First-principles data

[LC-ωPBE-D3(BJ)/SMD//B3LYP-D4 with no outer waters and a literature proton hydration energy] ionization equilibrium [VO2(OH)2]⁻ ⇌ H⁺ + [VO3(OH)]²⁻ in water (remark: the same calculation in ωB97M-V/SMD missed its lab check; the method's mean absolute error on like measurements is 4.1 log units): pKa at 25 °C = 17.2
[DLPNO-CCSD(T)/CBS//B3LYP-D4 plus ωB97M-V/SMD solvation with no outer waters and a literature proton hydration energy] loss of H⁺ and 2 H2O from [VO(C2H5NO2)(OH)2(H2O)2]⁺ in water to give [VO2(C2H4NO2)(H2O)], ligand, in any protonation state: glycinate (remark: the same calculation in ωB97M-V/SMD missed its lab check; the method's mean absolute error on like measurements is 4.4 log units): pKa at 25 °C = -8.4
[PBE0-D3(BJ)/SMD//B3LYP-D4 with no outer waters and a literature proton hydration energy] ionization equilibrium C2H4O2S ⇌ H⁺ + C2H3O2S⁻ (aqueous), ligand, in any protonation state: thioglycolate (remark: the same calculation in ωB97M-V/SMD missed its lab check; the method's mean absolute error on like measurements is 3.8 log units): pKa at 25 °C = 7.2
[ωB97M-V/C-PCM//B3LYP-D4 with no outer waters and a literature proton hydration energy] ionization of [MoO2(C2H4NO2)(OH)(H2O)] in water to its conjugate base [MoO3(C2H4NO2)(H2O)]⁻ and H⁺, ligand, in any protonation state: glycinate (remark: the same calculation in ωB97M-V/SMD missed its lab check): pKa at 25 °C = 4.6
[ωB97M-V/SMD//B3LYP-D4 with 12 explicit outer waters plus a DLPNO-CCSD(T) correction found without them] the aqueous equilibrium C2H5N4⁺ ⇌ C2H4N4 + H⁺, ligand, in any protonation state: 3-amino-1,2,4-triazole (remark: the method's mean absolute error on like measurements is 1.0 log units): pKa at 25 °C = 4.2
[ωB97M-V/SMD//B3LYP-D4 with no outer waters and a literature proton hydration energy] the aqueous equilibrium [SbF(OH)2(H2O)] ⇌ [SbF(OH)3]⁻ + H⁺ (remark: this method missed its lab check; the method's mean absolute error on like measurements is 4.1 log units): pKa at 25 °C = 8.4, standard Gibbs energy of reaction at 25 °C = 48.1 kJ/mol
[ωB97M-V/SMD//B3LYP-D4 with no outer waters and a literature proton hydration energy] the aqueous equilibrium [AlF(H2O)5]²⁺ ⇌ [AlF(OH)(H2O)4]⁺ + H⁺ (remark: this method missed its lab check; the method's mean absolute error on like measurements is 4.1 log units): pKa at 25 °C = -1.2, standard Gibbs energy of reaction at 25 °C = -7.0 kJ/mol
[DLPNO-CCSD(T)/CBS//B3LYP-D4 plus ωB97M-V/SMD solvation with no outer waters and a literature proton hydration energy] the aqueous equilibrium [ZnF2(H2O)4] ⇌ [ZnF2(OH)(H2O)]⁻ + 2 H2O + H⁺ (remark: the same calculation in ωB97M-V/SMD missed its lab check; the method's mean absolute error on like measurements is 4.4 log units): pKa at 25 °C = 6.0
[PBE0-D3(BJ)/SMD//B3LYP-D4 with 12 explicit outer waters] dissociation of aqueous [Ni(C2H7NO)(H2O)4]²⁺ into [Ni(C2H6NO)(H2O)4]⁺ and H⁺, ligand, in any protonation state: ethanolamine (remark: the same calculation in ωB97M-V/SMD missed its lab check; the method's mean absolute error on like measurements is 2.2 log units; a structure keeps a stray imaginary mode): pKa at 25 °C = 6.7
[ωB97M-V/C-PCM//B3LYP-D4 with no outer waters and a literature proton hydration energy] [MgCl(H2O)5]⁺(aq) = [MgCl(OH)(H2O)4](aq) + H⁺(aq) (remark: the same calculation in ωB97M-V/SMD missed its lab check): pKa at 25 °C = 12.6
[LC-ωPBE-D3(BJ)/SMD//B3LYP-D4 with no outer waters and a literature proton hydration energy] the aqueous equilibrium [Co(H2O2)(O2)(H2O)4]⁺ ⇌ [Co(HO2)(O2)(H2O)4] + H⁺, ligand, in any protonation state: peroxide (remark: the same calculation in ωB97M-V/SMD missed its lab check; the method's mean absolute error on like measurements is 4.1 log units; a ligand is largely a radical, so the oxidation state is only formal): pKa at 25 °C = 7.0
[ωB97M-V/SMD//B3LYP-D4 with 12 explicit outer waters] [Al(C2O4)(H2O)4]⁺(aq) = [Al(C2O4)(OH)(H2O)3](aq) + H⁺(aq), ligand, in any protonation state: oxalate (remark: this method missed its lab check; the method's mean absolute error on like measurements is 1.6 log units): pKa at 25 °C = 7.8, standard Gibbs energy of reaction at 25 °C = 44.5 kJ/mol
[r2SCAN-D4/SMD//B3LYP-D4 with 12 explicit outer waters] aqueous protolysis reaction [In(C3H4N2)(H2O)5]³⁺ ⇄ [In(C3H4N2)(OH)(H2O)4]²⁺ + H⁺, ligand, in any protonation state: pyrazole (remark: the same calculation in ωB97M-V/SMD missed its lab check; the method's mean absolute error on like measurements is 2.6 log units; a structure keeps a stray imaginary mode): pKa at 25 °C = 0.7
[ωB97M-V/C-PCM//B3LYP-D4 with no outer waters and a literature proton hydration energy] H⁺ release by C3H8NO3⁺ in water to form its conjugate base C3H7NO3, ligand, in any protonation state: L-serinate (remark: the same calculation in ωB97M-V/SMD missed its lab check): pKa at 25 °C = 0.7
[PBE0-D3(BJ)/SMD//B3LYP-D4 with 12 explicit outer waters] aqueous equilibrium HF ⇌ F⁻ + H⁺ (remark: the method's mean absolute error on like measurements is 1.6 log units): pKa at 25 °C = 1.4
[r2SCAN-D4/SMD//B3LYP-D4 with 12 explicit outer waters] ionization of [Cu(C2H3O2)(H2O)] in water to its conjugate base [Cu(C2H3O2)(OH)]⁻ and H⁺, ligand, in any protonation state: acetate (remark: the same calculation in ωB97M-V/SMD missed its lab check; the method's mean absolute error on like measurements is 2.6 log units): pKa at 25 °C = 4.9
[ωB97M-V/SMD//B3LYP-D4 with no outer waters and a literature proton hydration energy] aqueous protolysis reaction [Y(H2O)8]³⁺ ⇄ [Y(OH)(H2O)7]²⁺ + H⁺ (remark: this method missed its lab check; the method's mean absolute error on like measurements is 4.1 log units): pKa at 25 °C = 6.8, standard Gibbs energy of reaction at 25 °C = 38.9 kJ/mol
[ωB97M-V/SMD//B3LYP-D4 with 12 explicit outer waters] the aqueous equilibrium [MoO2(C3H2O4)(OH)(H2O)]⁻ ⇌ [MoO3(C3H2O4)(H2O)]²⁻ + H⁺, ligand, in any protonation state: malonate (remark: this method missed its lab check; the method's mean absolute error on like measurements is 1.6 log units): pKa at 25 °C = 1.8, standard Gibbs energy of reaction at 25 °C = 10.0 kJ/mol
[PBE0-D3(BJ)/SMD//B3LYP-D4 with no outer waters and a literature proton hydration energy] ionization equilibrium [NbOF(OH)3(H2O)]⁻ ⇌ H⁺ + [NbOF(OH)4]²⁻ in water (remark: the same calculation in ωB97M-V/SMD missed its lab check; the method's mean absolute error on like measurements is 4.1 log units): pKa at 25 °C = 16.5
[ωB97M-V/SMD//B3LYP-D4 with 12 explicit outer waters] ionization of [PtCl2(H2O)2] in water to its conjugate base [PtCl2(OH)(H2O)]⁻ and H⁺ (remark: this method missed its lab check; the method's mean absolute error on like measurements is 1.6 log units): pKa at 25 °C = 4.9, standard Gibbs energy of reaction at 25 °C = 28.0 kJ/mol
[ωB97M-V/C-PCM//B3LYP-D4 with no outer waters and a literature proton hydration energy] ionization of [Cu(C3H3O4)(H2O)2] in water to its conjugate base [Cu(C3H2O4)(H2O)2]⁻ and H⁺, ligand, in any protonation state: malonate (remark: the same calculation in ωB97M-V/SMD missed its lab check): pKa at 25 °C = 10.1
[r2SCAN-D4/SMD//B3LYP-D4 with no outer waters and a literature proton hydration energy] aqueous equilibrium C4H15N3²⁺ ⇌ C4H14N3⁺ + H⁺, ligand, in any protonation state: diethylenetriamine (remark: the same calculation in ωB97M-V/SMD missed its lab check; the method's mean absolute error on like measurements is 3.4 log units): pKa at 25 °C = 7.8
[r2SCAN-D4/SMD//B3LYP-D4 with 12 explicit outer waters] aqueous equilibrium C6H7NO6²⁻ ⇌ C6H6NO6³⁻ + H⁺, ligand, in any protonation state: nitrilotriacetate (remark: the method's mean absolute error on like measurements is 2.0 log units): pKa at 25 °C = 11.8
[r2SCAN-D4/SMD//B3LYP-D4 with 12 explicit outer waters] ionization of [Ti(C2H4NO2)(OH)3(H2O)] in water to its conjugate base [TiO(C2H4NO2)(OH)2(H2O)]⁻ and H⁺, ligand, in any protonation state: glycinate (remark: the same calculation in ωB97M-V/SMD missed its lab check; the method's mean absolute error on like measurements is 2.6 log units): pKa at 25 °C = 6.6
[PBE0-D3(BJ)/SMD//B3LYP-D4 with no outer waters and a literature proton hydration energy] the aqueous equilibrium [TeOF2(OH)3]⁻ ⇌ [TeO2F2(OH)2]²⁻ + H⁺ (remark: the same calculation in ωB97M-V/SMD missed its lab check; the method's mean absolute error on like measurements is 4.1 log units): pKa at 25 °C = 13.2
[LC-ωPBE-D3(BJ)/SMD//B3LYP-D4 with no outer waters and a literature proton hydration energy] ionization of [Co(C6H6O7)(H2O)3] in water to its conjugate base [Co(C6H5O7)(H2O)3]⁻ and H⁺, ligand, in any protonation state: citrate (remark: the same calculation in ωB97M-V/SMD missed its lab check; the method's mean absolute error on like measurements is 4.1 log units): pKa at 25 °C = 4.9
[LC-ωPBE-D3(BJ)/SMD//B3LYP-D4 with no outer waters and a literature proton hydration energy] the aqueous equilibrium [Ga(C2H3N3)(H2O)5]³⁺ ⇌ [Ga(C2H3N3)(OH)(H2O)4]²⁺ + H⁺, ligand, in any protonation state: 1,2,4-triazole (remark: the same calculation in ωB97M-V/SMD missed its lab check; the method's mean absolute error on like measurements is 4.1 log units): pKa at 25 °C = -1.1
[ωB97M-V/SMD//B3LYP-D4 with no outer waters and a literature proton hydration energy] the aqueous equilibrium [Cu(C5H7O2)(H2O)4]⁺ ⇌ [Cu(C5H7O2)(OH)(H2O)2] + H2O + H⁺, ligand, in any protonation state: acetylacetonate (remark: this method missed its lab check; the method's mean absolute error on like measurements is 4.1 log units): pKa at 25 °C = 7.1, standard Gibbs energy of reaction at 25 °C = 40.3 kJ/mol
[ωB97M-V/SMD//B3LYP-D4 with no outer waters and a literature proton hydration energy] dissociation of aqueous [Co(C2H3N3)(H2O)5]²⁺ into [Co(C2H2N3)(H2O)5]⁺ and H⁺, ligand, in any protonation state: 1,2,4-triazole (remark: this method missed its lab check; the method's mean absolute error on like measurements is 4.1 log units): pKa at 25 °C = 6.0, standard Gibbs energy of reaction at 25 °C = 34.1 kJ/mol
[PBE0-D3(BJ)/SMD//B3LYP-D4 with no outer waters and a literature proton hydration energy] ionization of [Ir(OH)4(H2O)2] in water to its conjugate base [Ir(OH)5(H2O)]⁻ and H⁺ (remark: the same calculation in ωB97M-V/SMD missed its lab check; the method's mean absolute error on like measurements is 4.1 log units): pKa at 25 °C = 6.8
[DLPNO-CCSD(T)/CBS//B3LYP-D4 plus ωB97M-V/SMD solvation with no outer waters and a literature proton hydration energy] the aqueous equilibrium [CdCl3(H2O)3]⁻ ⇌ [CdCl3(OH)]²⁻ + 2 H2O + H⁺ (remark: the same calculation in ωB97M-V/SMD missed its lab check; the method's mean absolute error on like measurements is 4.4 log units): pKa at 25 °C = 9.4
[ωB97M-V/C-PCM//B3LYP-D4 with no outer waters and a literature proton hydration energy] the aqueous equilibrium [Al(HSO4)(H2O)5]²⁺ ⇌ [Al(SO4)(H2O)5]⁺ + H⁺, ligand, in any protonation state: sulfate (remark: the same calculation in ωB97M-V/SMD missed its lab check): pKa at 25 °C = -13.4